Computed values

[r2SCAN+rVV10] amorphous Si3N4 with 4.3 NH2 and 4.3 NH per nm², reaction N-H* + Ru(EtCp)2 → N-Ru(EtCp)* + EtCpH (Ru(EtCp)2 = bis(ethylcyclopentadienyl)ruthenium) at a full inhibitor layer of hexafluoroacetylacetone (enol) (bound by Hhfac + NH2* → C5HO2F6* + NH3; 1.7 per nm²), less one molecule per cell,, 1.16 nm² cell (remark: one patch of a glass that a learned potential made; the slab has a lower form): Bader charge of the reacting N atom at the transition state = -1.60 e, Bader charge of the reacting H atom at the transition state = 0.30 e, Bader charge of the reacting Ru atom at the transition state = 0.78 e, Bader charge of the reacting C atom at the transition state = -0.15 e